Calculations on the etch step (*N)2SiF2 + PF5(g) → (*N)SiF3 + *N(PF4) (PF5 breaking the Si-N back bond; once the site has reacted with 1 HF; the site also has a dative bond to *NH2) on (0001) surface of β-Si$_3$N$_4$ terminated by NH$_2$ (6.0 nm⁻²) and NH (6.0 nm⁻²) (computational cell spanning 1.50 nm² in the surface plane) with HSE06-D3(BJ)//r2SCAN+rVV10 (remark: not checked against measurements) yield an E$_{ads}$ of the reactant (negative if bound) of -0.18 eV and an energy change on forming the product from the separated reactants of 0.68 eV.